Computed values

alpha-Ta2C (01-11) surface [No. 164] by DFT (r2SCAN) => r2SCAN-calculated energy of nondissociative adsorption of H2 -0.26 eV
SrTi2Nb2O6 (001) surface [No. 123] by DFT (r2SCAN) => r2SCAN-calculated energy of nondissociative adsorption of H2 -0.10 eV
Nb4O5 (010) surface [No. 65] by DFT (r2SCAN) => r2SCAN-calculated energy of nondissociative adsorption of H2 -0.20 eV
Bi2WO4(TeO3)2 [C2/c], (100) surface by DFT (r2SCAN) => r2SCAN-calculated energy of nondissociative adsorption of H2 -0.06 eV
Li2Sn2S3 [C2/m], (20-1) surface by DFT (r2SCAN) => r2SCAN-calculated energy of nondissociative adsorption of H2 -0.09 eV
Li2CuCoO4 [P2/m], (111) surface by DFT (r2SCAN) => r2SCAN-calculated energy of nondissociative adsorption of H2 -0.11 eV
La4Zn3Bi8 (102) surface [No. 121] by DFT (r2SCAN) => r2SCAN-calculated energy of nondissociative adsorption of H2 -0.15 eV
Cr3MnAl2 (110) surface [No. 99] by DFT (r2SCAN) => r2SCAN-calculated energy of nondissociative adsorption of H2 -0.24 eV
Sc2Co2Al (001) surface [No. 71] by DFT (r2SCAN) => r2SCAN-calculated energy of nondissociative adsorption of H2 -0.15 eV
V3W2O12 [Pbcn], (011) surface by DFT (r2SCAN) => r2SCAN-calculated energy of nondissociative adsorption of H2 -0.10 eV
CaBi2Nb2O9 [Cmc21], (110) surface by DFT (r2SCAN) => r2SCAN-calculated energy of nondissociative adsorption of H2 -0.10 eV
La3PI3 [I4132], (110) surface by DFT (r2SCAN) => r2SCAN-calculated energy of nondissociative adsorption of H2 -0.44 eV
Ca2Ga3 [Immm], (112) surface by DFT (r2SCAN) => r2SCAN-calculated energy of nondissociative adsorption of H2 -0.13 eV
InAlO3 (10-10) surface [No. 194] by DFT (r2SCAN) => r2SCAN-calculated energy of nondissociative adsorption of H2 -0.13 eV
beta-NaAlO2 (100) surface by DFT (r2SCAN) => r2SCAN-calculated energy of nondissociative adsorption of H2 -0.12 eV
LaYMg4 (111) surface [No. 216] by DFT (r2SCAN) => r2SCAN-calculated energy of nondissociative adsorption of H2 -0.13 eV
CuZn2AlS4 [I-42m], (102) surface by DFT (r2SCAN) => r2SCAN-calculated energy of nondissociative adsorption of H2 -0.09 eV
MgGaAlO4 [Imma], (001) surface by DFT (r2SCAN) => r2SCAN-calculated energy of nondissociative adsorption of H2 -0.26 eV
SrCu9Si2 (210) surface [No. 141] by DFT (r2SCAN) => r2SCAN-calculated energy of nondissociative adsorption of H2 -0.10 eV
ZrMoMn (103) surface [No. 74] by DFT (r2SCAN) => r2SCAN-calculated energy of nondissociative adsorption of H2 -0.42 eV
Sc5As2Se (011) surface [No. 62] by DFT (r2SCAN) => r2SCAN-calculated energy of nondissociative adsorption of H2 -0.27 eV
B2 YIn (110) surface [No. 221] by DFT (r2SCAN) => r2SCAN-calculated energy of nondissociative adsorption of H2 -0.22 eV
LaNi3Ge2 (101) surface [No. 74] by DFT (r2SCAN) => r2SCAN-calculated energy of nondissociative adsorption of H2 -0.16 eV
Sc4Sb3Se (010) surface [No. 65] by DFT (r2SCAN) => r2SCAN-calculated energy of nondissociative adsorption of H2 -0.18 eV
EuH (100) surface [No. 225] by DFT (r2SCAN) => r2SCAN-calculated energy of nondissociative adsorption of H2 -0.12 eV
Ba5La3Te8 [R-3m], (01-12) surface by DFT (r2SCAN) => r2SCAN-calculated energy of nondissociative adsorption of H2 -0.12 eV
Mg5Ta3N8 (221) surface [No. 12] by DFT (r2SCAN) => r2SCAN-calculated energy of nondissociative adsorption of H2 -0.07 eV
Ce2Te3 [Pnma], (100) surface by DFT (r2SCAN) => r2SCAN-calculated energy of nondissociative adsorption of H2 -0.11 eV
inverse spinel MgGa2O4 (001) surface [No. 74] by DFT (r2SCAN) => r2SCAN-calculated energy of nondissociative adsorption of H2 -0.23 eV
Cu2HgGeSeS3 (010) surface [No. 8] by DFT (r2SCAN) => r2SCAN-calculated energy of nondissociative adsorption of H2 -0.06 eV
Bi8S3 [R-3m], (01-111) surface by DFT (r2SCAN) => r2SCAN-calculated energy of nondissociative adsorption of H2 -0.06 eV
Y3Rh (010) surface [No. 62] by DFT (r2SCAN) => r2SCAN-calculated energy of nondissociative adsorption of H2 -0.16 eV